Task: estimate the DFT (r2SCAN) result for Al2 In3 Sb5 (C2, monoclinic).
Answer: volume per atom 32.7 Å^3/atom

Task: estimate the DFT (LDA) result for MoSeTe (P63mc) (+1.6% biaxial strain in the (0001) plane).
Answer: volume per atom 22.1 Å^3/atom

Q: What does hybrid DFT (HSE06) give for CaNiSi$_{2}$O$_{6}$ clinopyroxene (+2% strain applied along the [001] axis)?
A: The maximum local spin moment is 1.757 μB.

Task: estimate the DFT-PBE result for Al4 S1 Se3 (P3m1, trigonal).
Answer: calculated E$_{g}$ (direct) 2.178 eV